Computed values

At the r²SCAN level, orthorhombic SrSn₄ intermetallic (Cmcm) shows a vib. free energy (50 K) of 13 meV per atom, a vib. free energy (100 K) of 4 meV per atom, a vib. free energy (200 K) of -30 meV per atom, a vib. free energy (298 K) of -77 meV per atom, a vib. free energy (600 K) of -264 meV per atom and a vib. free energy (1000 K) of -572 meV per atom.